Computed values

AcBr2I (Cmcm)
functional: HSE06
calculated band gap E_g: 3.8 eV

MgSb4O8 (P-1, triclinic), on the lattice of MgBi4O8
functional: PBEsol
calculated band gap E_g: 1.6 eV

V4AuAlC2 (P-6m2)
functional: PBEsol
calculated band gap E_g: 0.0 eV

SrTlGaP2 (C2/m, monoclinic)
functional: r2SCAN
average distance from Ga to its 4 nearest neighbors: 2.490 angstrom
average distance from Tl to its 4 nearest neighbors: 2.722 angstrom